formula  symmetry  case  method  remark  result
ZrTiSe$_{2}$Te$_{2}$  Pm, no. 6  2D form, 1-layer slab  vdW-DF2  doubtful: it includes the strain energy of another functional's geometry  formation energy -0.9 eV per atom
B20 nickel monosilicide  P2$_{1}$3, no. 198  Cd dopant on a Ni site, 1-in-16 replacement  hybrid DFT (HSE06)  doubtful: it includes the strain energy of another functional's geometry  substitution energy 4.5 eV
HgZn5Se3Te3  P3m1  S substituting for Se (site 2 of 3), 1 in 12  hybrid DFT (HSE06)  -  substitution energy 0.0 eV
Ti$_{2}$GaC MAX phase  -  In dopant on a Ti site, 1-in-16 replacement  HSEsol  -  density of states within about 0.4 eV of the Fermi energy 0.258 states/eV per atom